Calculated properties

Q: What does HSE06 give for the H-Sc pair (H_i–Sc_Mg) in B1 magnesium oxide (charge +1, spin 1/2, about C3v symmetry, nucleus: Sc with 1 H at 1.93 Å and 6 O at 2.11 to 2.13 Å, part of the defect, 1.93 Å from the atom with the most spin) (remark: not checked against measurements; this charge is never the stable one)?
A: The CQ(⁴⁵Sc) is 4.07 MHz and the asymmetry parameter of the electric-field-gradient (EFG) tensor is 0.00.

Q: What does r²SCAN on HSE06 geometries give for the Sc-Fe pair (Sc_Ga–Fe_Ga) in wurtzite gallium nitride (space group P63mc) (charge 0, spin 5/2, about C1 symmetry, nucleus: Sc with 4 N at 2.05 to 2.07 Å, part of the defect, 3.21 Å from the atom with the most spin) (remark: not checked against measurements)?
A: The CQ(⁴⁵Sc) is -5.54 MHz.